## dissociative electron attachment to gas-phase GaH(NH₃) yielding H⁻ and Ga(NH₃)
ωB97M-V//ωB97X-D3(BJ) results
remark: not checked against measurements
thermochemical reaction threshold ΔE(0 K): 2.09 eV